Q: What does r2SCAN meta-GGA give for La5Zn2In5 in C2/m?
A: The formation energy is -0.57 eV/atom.

Q: What does r2SCAN+rVV10 give for Tl3USb3S8 in R-3m?
A: The distance to the next valence band of its spin is 0.00 eV.